Calculated properties

1. GdRu3C (Pm-3m): r²SCAN volume 14.3 Å³ per atom
2. orthorhombic TiFe$_{4}$B$_{8}$ (Immm): r²SCAN volume 8.1 Å³ per atom
3. rhombohedral Rb$_{3}$Mo$_{2}$F$_{9}$ (R3m): r²SCAN+U volume 17.6 Å³ per atom
4. orthorhombic MgInPTe (Pmn2$_{1}$): HSEsol volume 28.5 Å³ per atom